Simulation summary

## FeCoIn (space group P3m1)
DFT-LDA results
energy of formation: 0.2 eV per atom

## KAlTe2 (space group I4/mcm)
AM05 results
remark: doubtful: it includes the strain energy of another functional's geometry
energy of formation: -0.8 eV per atom

## ordered CdS$_{0.2}$Se$_{0.8}$ (space group I4/m)
PET-OMat-S (machine-learned potential) results
energy of formation: -0.5 eV per atom

## LuSbO4 (space group P21/c)
DFT (r2SCAN) results
energy of formation: -2.6 eV per atom

## IrAgCu$_2$Al$_4$ (space group P3m1)
SCAN results
remark: doubtful: it includes the strain energy of another functional's geometry
energy of formation: -0.5 eV per atom

## Zr$_2$NiAs$_2$ (space group P6$_3$/mmc)
DFT-LDA results
energy of formation: -1.1 eV per atom

## TiSnSSe$_3$ (space group Cm)
rev-vdW-DF2 results
energy of formation: -0.7 eV per atom

## VFeIrNi (space group Pmmm)
MACE-MPA-0 (machine-learned potential) results
energy of formation: -0.3 eV per atom